## ordered GeSe₀.₇₅Te₀.₂₅ (P2₁/m, No. 11), isolated sheet, 2 layers
rev-vdW-DF2 results
ionization energy: 4.7 eV

## SrMg2As2 (P-3m1), (10-11) surface, 10.1 Å film
HSE06 results
ionization energy: 4.2 eV

## LaSF (P6̄m2, No. 187), (112̄0) face, 8.2 Å film
HSE06 results
ionization energy: 5.9 eV

## RbReO4 (I41/a), (001) surface, 16.2 Å film
PBEsol results
ionization energy: 7.6 eV

## Rb2AgNbS4 (Fddd), (100) surface, 5.8 Å film
r2SCAN results
ionization energy: 4.1 eV

## Ag₂SrSeTe (P3m1, No. 156), (112̄0) face, 9.0 Å film
HSE06 results
ionization energy: 4.9 eV

## monoclinic fergusonite NbLuO₄, (010) face, 10.8 Å film
HSE06 results
ionization energy: 8.2 eV

## ScBi2SbSe6 (Cm), sheet, 2 layers
HISS results
remark: doubtful
ionization energy: 6.3 eV

## ordered In₀.₅Ga₀.₅Sb (Pmc2₁, No. 26), (110) face, 15.4 Å film
PBEsol results
ionization energy: 4.5 eV

## Sn₂SrTe₃ (C2/m, No. 12), (010) face, 13.7 Å film
HISS results
ionization energy: 5.2 eV

## SnPb₅S₆ (P2/m, No. 10), (110) face, 10.8 Å film
TASK results
ionization energy: 4.6 eV

## SnPb₄SeTe₄ (I4mm, No. 107), (110) face, 6.4 Å film
HSE06 results
ionization energy: 4.5 eV